Computed values

1. transition state for cleaving the Sc-N bond of the ScF$_2$(H$_2$O)-NHSc(OH)$_2$(H$_2$O) cluster model of ScN with water in aqueous solution, 3 further explicit waters, in pure water, hydrolysis; at this point: Sc-N breaks and H transfer: ωB97M-V/SMD//B3LYP-D4 Sc-N Wiberg bond order (bond to the leaving group) 0.12, intrinsic atomic orbital partial charge on the central scandium atom 1.44 e, IAO charge on the leaving N -1.01 e